Calculated properties

BaYCuTe3 (Cmcm), K(Ba) defect, in the growth environment that most promotes this defect | r2SCAN+rVV10 with HSE06 band edges | formation energy E_f of the defect with charge 0 for a Fermi level at the top of the valence band: 0.35 eV | formation energy E_f of the defect with charge -1 for a Fermi level at the top of the valence band: 0.37 eV